Hf₂ZrGeSi₂N₈ [#5] was studied in DFT (PBEsol) (remark: doubtful: the cell and its end members may not have kept one structure), where its alloy formation enthalpy from the I212121 parent compounds HfGeSiN₄ and HfZrSiN₄ equals 34.46 meV per atom.